{"formula": "clean Co(0001) surface versus an a-SiO2 surface with 4.1 OH groups per nm²", "case": "initial uptake of MoCl5 after the inhibitor acetylacetone (enol) (100 Pa; a full layer wherever it stays), precursor partial pressure 10 Pa", "xc": "transition-state theory on r2SCAN+rVV10 (no better than guessing on published processes)", "remark": "this method missed its lab check on sticking probabilities; first steps on ideal surfaces, not a film's selectivity; one patch of a glass that a learned potential made; the limits are for a further step that takes 1 s or no time; the slab has a lower form; this approach missed its lab check on selectivity; uptake on Co(0001) is rough; uptake on SiO2 may be too low", "lower estimate of log10 of the relative uptake rate, Co(0001) vs. SiO2, at T = 400 °C": -3.2, "lower estimate of log10 of the relative uptake rate, Co(0001) vs. SiO2, at T = 550 °C": -5.1, "upper bound for the uptake rate on Co(0001) relative to that on SiO2, as log10, at 400 °C": 1.8, "upper bound for the uptake rate on Co(0001) relative to that on SiO2, as log10, at 550 °C": 2.2}